First-principles data

ZrB2 (zirconium diboride) [P6/mmm], O_i defect, most stable position, O coordination: 2 B; r2SCAN; shortest O-B distance: 1.41 Å; distance of O from the nearest ideal B site: 1.06 Å